DFT results

gaseous AlF2Br, name: bromodifluoroaluminium; ωB97M-V//ωB97X-D3(BJ); energy of the relaxed cation relative to the cation at the neutral geometry -0.50 eV; energy change of the anion on relaxation from the neutral geometry -0.88 eV
gaseous AlH2(nBu), name: butyldihydridoaluminium; ωB97M-V//ωB97X-D3(BJ); energy of the relaxed cation relative to the cation at the neutral geometry -0.92 eV
gaseous RhFCl, name: chlorofluororhodium; ωB97M-V//ωB97X-D3(BJ) (remark: a ground state's spin is unsure); energy of the relaxed cation relative to the cation at the neutral geometry -0.26 eV
gaseous AlMe2(NHMe), name: dimethyl(methylamido)aluminium; ωB97M-V//ωB97X-D3(BJ); energy of the relaxed cation relative to the cation at the neutral geometry -0.49 eV
gaseous SnH2(SiH3), name: dihydrido(silyl)tin; ωB97M-V//ωB97X-D3(BJ); energy of the relaxed cation relative to the cation at the neutral geometry -0.76 eV; energy change of the anion on relaxation from the neutral geometry -0.65 eV
gaseous Hf(OiPr)4, name: tetraisopropoxohafnium; ωB97M-V//ωB97X-D3(BJ); energy of the relaxed cation relative to the cation at the neutral geometry -0.67 eV
gaseous AlMe2(OPh), name: dimethyl(phenoxo)aluminium; ωB97M-V//ωB97X-D3(BJ); energy of the relaxed cation relative to the cation at the neutral geometry -0.42 eV
gaseous AlH3(NCMe), name: (acetonitrile)trihydridoaluminium; ωB97M-V//ωB97X-D3(BJ); energy of the relaxed cation relative to the cation at the neutral geometry -1.10 eV
gaseous Ru(CO)5, name: pentacarbonylruthenium; ωB97M-V//ωB97X-D3(BJ); energy of the relaxed cation relative to the cation at the neutral geometry -1.09 eV
gaseous Ta(OEt)4, name: tetraethoxotantalum; ωB97M-V//ωB97X-D3(BJ); energy of the relaxed cation relative to the cation at the neutral geometry -1.90 eV; energy change of the anion on relaxation from the neutral geometry -0.63 eV
gaseous BH2(OH2), name: aquadihydridoboron; ωB97M-V//ωB97X-D3(BJ) (remark: the neutral has a lower form); energy of the relaxed cation relative to the cation at the neutral geometry -1.14 eV
gaseous SnEt4, name: tetraethyltin; ωB97M-V//ωB97X-D3(BJ); energy of the relaxed cation relative to the cation at the neutral geometry -0.93 eV
gaseous Al(OEt), name: ethoxoaluminium; ωB97M-V//ωB97X-D3(BJ); energy of the relaxed cation relative to the cation at the neutral geometry -0.15 eV
gaseous CuH, name: copper monohydride; ωB97M-V//ωB97X-D3(BJ); energy of the relaxed cation relative to the cation at the neutral geometry 0.01 eV; energy change of the anion on relaxation from the neutral geometry -0.01 eV
gaseous SiMe2(OMe), name: methoxodimethylsilicon; ωB97M-V//ωB97X-D3(BJ); energy of the relaxed cation relative to the cation at the neutral geometry -1.25 eV; energy change of the anion on relaxation from the neutral geometry -0.60 eV
gaseous BMe2(NEtMe), name: (ethylmethylamino)dimethylborane; ωB97M-V//ωB97X-D3(BJ); energy of the relaxed cation relative to the cation at the neutral geometry -0.45 eV